Simulation summary

[r2SCAN + T-matrix] 4H-carborundum (#186), Si-site W (W_Si), 4H structure, k site of the Si sublattice, defect charge +2 (remark: not checked against measurements; the defect's scattering is probably a little low; a weak resonance can come from the cell's size): ν_res for phonon scattering = 3.7 THz